{"formula": "rhombohedral Ag2LuScO4", "sg": "R-3m, No. 166", "xc": "r2SCAN+rVV10", "D_calc [g cm⁻³]": 7.14, "energy above the convex hull of competing phases [meV/atom]": 22, "cohesive energy (E_coh) [eV atom⁻¹]": 5.81}
{"formula": "Cs2CaF4", "sg": "I4/mmm", "xc": "DFT-r2SCAN", "D_calc [g cm⁻³]": 4.23, "energy above the convex hull of competing phases [meV/atom]": -2, "cohesive energy (E_coh) [eV atom⁻¹]": 4.49}